We ran GGA-PBEsol on Ga2InP2As in Imm2 (-2.4% uniaxial strain along [100], other dimensions held) and found that its mean nearest-neighbor separation is 2.392 Å, its minimum distance from In to its nearest neighbors is 2.533 Å and its longest In–neighbour distance in the first coordination sphere is 2.567 Å.